Calculated properties

| crystal | space group | system | measured | functional | remark | result |
|---|---|---|---|---|---|---|
| tetragonal PdAuPb4 | #97 | biaxially strained by -1.2% in the (001) plane | - | PBE | - | density of states within about 0.2 eV of the Fermi level 0.450 states/eV per atom; mean in-plane stress, positive in tension -0.836 GPa |
| rhombohedral ordered Hf0.5Zr0.5C | #166 | under +3% shear between [1-100] and [0001] | - | r²SCAN | - | density of states within about 0.2 eV of the Fermi level 0.126 states/eV per atom |
| monoclinic AgInSn | #8 | biaxially strained by -1% in the (010) plane | - | PET-MAD-S 1.6 (machine-learned potential) | doubtful | energy relative to the unstrained cell 0.989 meV/atom; mean in-plane stress, positive in tension -0.729 GPa |
| hexagonal CoCuAl6 | #187 | - | - | LDA | - | volume 14.1 Å³ per atom |
| Ba2HfPbO6 | P4/mmm | +1.2% uniaxial strain along [001] | - | HSE06 | - | theoretical smallest direct gap 1.862 eV |
| rhombohedral LuGaAl2O6 | #146 | biaxially strained by +1.2% in the (10-10) plane | - | HSE06@PBE | - | theoretical band gap 5.40 eV |
| trigonal YInGa2O6 | #164 | biaxially strained by -3% in the (0001) plane | - | HSE06@PBE | - | theoretical smallest direct gap 3.924 eV |
| trigonal Nb2WCN2 | #156 | - | - | SevenNet-0 (machine-learned potential) | - | volume 11.1 Å³ per atom |
| hexagonal ZnTe | #181 | (0001) in-plane biaxial strain of +2.25%, no out-of-plane cell relaxation | unstrained ZnTe (cubic, F-43m): band gap 2.26 eV (300 K) | HSE06@PBE | - | theoretical band gap 0.89 eV |
| olivine-type LiFeAsO4 | - | - | - | LDA | not the ground state | largest spin moment on one atom 3.549 μB |
| rhombohedral In3Al4P3As4 | #160 | - | - | PBEsol | - | mean electron mass 0.08 electron masses |
| trigonal ordered Ga0.5Al0.5As | #156 | - | - | GW (G0W0@PBE) | - | theoretical smallest direct gap 1.294 eV |
| L12 YAl3 | #221 | - | YAl3 (hexagonal, high-temperature): density 3.6 g/cm³ | r²SCAN | - | lattice constant a 4.242 Å; density 3.694 g/cm³; mean distance to the nearest neighbour 3.000 Å |
| LiTa2S4 | - | atomically thin sheet | - | revPBE | - | density of states within about 0.2 eV of the Fermi level 0.349 states/eV per atom |
| CuZnO2 | P3m1 | - | - | PBEsol | - | energy of formation -0.92 eV per atom |
| CoNiO4 | R-3m | - | - | WC | - | density of states within about 0.2 eV of the Fermi level 0.400 states/eV per atom; spin polarisation near the Fermi level -66.88 %; largest spin moment on one atom 0.741 μB |